Q: What does DD-RSH-CAM with spin-orbit coupling give for AlGaMgTe₄ in I4̄?
A: The computed excess of the least direct gap over the band gap by DD-RSH-CAM is 0.29 eV.

Q: What does r²SCAN+rVV10 give for NbLiK₂Se₄ in Fddd?
A: The computed Kane energy of the transition across the least direct gap is 0.04 eV.